First-principles data

Within r2SCAN-D4/SMD//B3LYP-D4 with 12 explicit outer waters, aqueous complex formation ([Cu(H$_2$O)$_6$]^2+ + C$_8$H$_4$O$_4$^2- = [Cu(C$_8$H$_4$O$_4$)(H$_2$O)$_4$] + 2 H$_2$O) (ligand, in any protonation state: phthalate) (remark: the same calculation in ωB97M-V/SMD missed its lab check; the method's mean absolute error on like measurements is 2.9 log units) is found to have a common logarithm of the equilibrium binding constant at 25 °C of 7.6. Within DFT (r2SCAN), a $\mathrm{O_{As}}$-$\mathrm{H_{i}}$ pair in zinc blende AlAs (charge +2, Cs symmetry, local vibrational mode: the highest of 7, mainly a stretch of O-H) is found to have a KE(defect H)/KE(mode) of 0.94, a KE(defect O)/KE(mode) of 0.06 and an angular deviation from ⟨110⟩ of the motion of the hydrogen atom in the defect of 17 °. Within HSE06 on r2SCAN geometries, an O atom (bonded to 1 In and 3 Zn; 2.81 Å from the defect) at interstitial H (charge -1; as H on metal; nearest metals Zn at 1.6 Å, Zn at 1.7 Å, Ga at 2.5 Å, Zn at 2.5 Å and Ga at 3.0 Å) in amorphous In-Ga-Zn oxide (In:Ga:Zn = 2:1:3) (remark: such values missed their lab check; a learned potential made the glass; usually not the lowest form at this charge) is found to have an oxygen-17 quadrupolar coupling C_Q of -3.24 MHz. O_i near the a-HfO$_2$/a-InGaZnO$_4$ interface (depth of 4.5 Å in amorphous InGaZnO$_4$ from interface 2, 2 O neighbor(s) in charge state +2, 1 In and 2 Zn neighbor(s) in charge state -2) was studied in HISS (remark: one site in one model; shallow levels aren't counted; the defect moves or rebonds away from this site; its depth differs with its charge), where its stable charge state at the a-InGaZnO$_4$ VBM equals 2 e and its equilibrium defect charge in the n-type limit, E$_F$ = E$_C$ of amorphous InGaZnO$_4$ equals -2 e.